First-principles data

DFT (PBEsol) run on Au3Ni3Sc5Mg [Imm2, No. 44], on the lattice of MgSc5Cu3Ni3 finished: density of states within about 0.4 eV of the Fermi level = 0.615 states/eV per atom
optPBE-vdW run on Au2Ca5 [C2/c, No. 15] finished: calculated band gap = 0.00 eV